Q: What does harmonic transition-state theory on RPBE//rev-vdW-DF2 give for AlI₃* + CoCl₂* -> AlClI₃* + CoCl* on Al/Co-terminated CoAl (110) (remark: an adsorbate has partly split; close to its periodic image, so may depend on the cell's size; only an estimate, as no saddle converged)?
A: The base-10 logarithm of the per-site forward rate constant in s⁻¹ at 200 °C and unit coverages is 6.3, the base-10 logarithm of the per-site forward rate constant in s⁻¹ at 300 °C and unit coverages is 7.6 and the base-10 logarithm of the per-site forward rate constant in s⁻¹ at 400 °C and unit coverages is 8.5.

Q: What does HSE06 on r2SCAN geometries give for an O atom (bonded to 2 In and 1 Ga; to 2 In, 1 Ga and 1 Zn without the defect; 3.18 Å from the defect) at an O vacancy (charge +2; the missing O was bonded to 3 In and 1 Ga; nearest metals In at 2.0 Å, In at 2.2 Å, Ga at 2.8 Å, In at 2.8 Å and In at 3.5 Å) in amorphous InGaZnO₄ generated with a cooling rate of 270 K/ps (remark: such values missed their lab check; a learned potential made the glass; the structure isn't a minimum in HSE06; includes a lasting rearrangement of the glass)?
A: The ¹⁷O quadrupole coupling constant (C_Q) is 5.74 MHz.

Q: What does PBE0-D3(BJ)//ωB97X-D3(BJ) give for gaseous HfF4(OH2) (name: aquatetrafluorohafnium) (remark: not checked against measurements)?
A: The vertical ionisation energy (VIE) is 13.21 eV, the EA_vert is 0.24 eV, the adiabatic electron affinity (AEA) with the anion as a loose complex of fragments is 0.18 eV and the anion VDE (anion is a weakly bound complex of fragments) is 2.70 eV.

Q: What does PBEsol ΔSCF on r2SCAN+rVV10 geometries give for a surface Al atom (bonded to 3 N, and to S of the adsorbate; level with the adsorbate-free surface's top heavy atom; Al-N 1.85 to 1.91 Å, Al-adsorbate S 2.39 Å) beside reacted EtSH (split into C2H5S (on Al) and H (on N)) on bare AlN(10-10) surface (surface coverage 1.08 nm⁻²) (remark: its lab check passed, but had no case like this; its calibration, in a metal, may not carry over; other products may be lower)?
A: The Al 2p3/2 binding energy (referenced to the vacuum level of the adsorbate-free surface, calibrated to one measured line) is 78.33 eV.

Task: estimate the ωB97M(2) with measured sublimation enthalpies result for the reaction Ru(cymene)(chd)(g) + 5/2 CH3OH(g) → Ru(s) + 8 C2H4(g) + 5/2 CO(g) (chd: 1,3-cyclohexadiene, cymene: p-cymene) (remark: the same calculation in ωB97M-V missed its lab check).
Answer: ΔH_rxn(298 K) 6.08 eV

Task: estimate the PBE0-D3(BJ) result for the gas-phase reaction Si(NMe2)3(NEt2) → SiH(NMe2)3 + EtN=CHMe.
Answer: magnitude of the imaginary frequency at the transition state 531 cm^-1, TS C-H bond distance (cleaving bond) 1.916 angstrom, TS Si-N bond distance (cleaving bond) 1.916 angstrom and length of the incipient Si-H bond at the first-order saddle point 1.669 angstrom

Task: estimate the transition-state theory on HSE06-D3(BJ)//r2SCAN+rVV10 result for the reaction H* + H* → H2(g) (recombinative desorption; both atoms leave one Ge atom) with both atoms from the first of two neighbouring top atoms that aren't dimerised (GeH-H and GeH-H) on hydrogen-terminated Ge(001)-2×1 surface, in-plane strain −1.5% (positive = tensile) (2.48 nm² supercell) (remark: r2SCAN+rVV10 missed its lab check on barriers).
Answer: lg(k/s⁻¹) at 300 °C -0.9, lg(k/s⁻¹) at 400 °C 1.3 and lg(k/s⁻¹) at 500 °C 2.9

Task: estimate the GGA-PBEsol result for the vacancy-As pair (V_Si–As_Si) in fluorite-type CoSi₂ (in the lowest-energy configuration along its migration path) (remark: a rival form or path lies close; not checked against measurements).
Answer: P_min, lowest principal value of the elastic dipole tensor P_ij (P > 0 for expansion) -3.6 eV, median of the three elastic dipole tensor eigenvalues (positive when the crystal tends to expand) -3.5 eV and largest eigenvalue of the defect force-dipole tensor (positive when the defect expands the lattice) -0.4 eV

Task: estimate the HSE result for Al_In with added H near the a-HfO₂/a-In₃GaZn₂O₈ interface (1.5 Å from interface 1 on the amorphous In₃GaZn₂O₈ side) (remark: one site in one model; the passivant doesn't stay bonded at the defect; its depth differs with its charge; not checked against measurements).
Answer: energy gain on capture of a free H atom (positive if bound) without change of the charge state +1 4.81 eV, energy released on binding a free H atom, with the Fermi level at mid-gap of amorphous In₃GaZn₂O₈ 4.31 eV and hydrogen binding energy (positive when bound, relative to the free atom) for E_F at the bottom of the conduction band of amorphous In₃GaZn₂O₈ 3.17 eV

Task: estimate the rev-vdW-DF2 result for PH₂(ad) → PH(ad) + H(ad) on β-Mo₂N(001) (Mo/N-terminated) (remark: this method missed its lab check; the saddle is mainly another motion than the bond's breaking).
Answer: reaction barrier measured from the adsorbed reactant 0.03 eV

Q: What does HSE06 (partly with r2SCAN force constants) + T-matrix and Boltzmann transport give for Br at the C position (Br_C) in zinc-blende SiC (q = +3, n_def = 1 × 10²⁰ cm⁻³, no scattering by free carriers) (remark: the same calculation in r2SCAN missed its lab check on dopants that give free carriers; the defect's scattering is probably a little low; may not be converged in the phonon mesh; from a small supercell, whose images affect the defect strongly)?
A: The lattice thermal conductivity κ_L at 300 K including only the force-constant perturbation of the defect is 310 W m⁻¹ K⁻¹.

Task: estimate the r²SCAN result for Bi at the Cu(111)/TaN(0001) coincidence interface with N-terminated WC-type TaN (ground-state solute site, one solute per 0.66 nm² of interface, lattice-matched at 4:3 surface cells with a 30° twist, TaN strained by -0.6% and -0.6%) (remark: an idealized interface, with no sites tried inside the TaN).
Answer: nearest Cu neighbor distance of the Bi solute 2.63 angstrom, net atomic charge of the Bi solute (Bader) 0.15 e and bismuth solute atomic volume from Voronoi analysis 13.4 Å³